Computed values

## IGZO (P2/m, No. 10), N replacing O neighboring N replacing O, with its cations ordered, in its lowest form at each charge
r2SCAN meta-GGA results
remark: the pair may not be bound; not checked against measurements
defect relaxation volume in charge state -2 at E_F = E_VBM: 1.5 Å3
trace of the relaxation volume tensor for q = -2, E_F at the CBM: -4.8 Å3
change in formation energy per unit tensile biaxial strain in the (001) plane for charge state -2 with the Fermi level at the valence band maximum: -138 meV/%
first derivative of the defect formation energy with respect to tensile strain, [100] uniaxial stress, q = -2, Fermi level pinned at the top of the valence band: -38 meV/%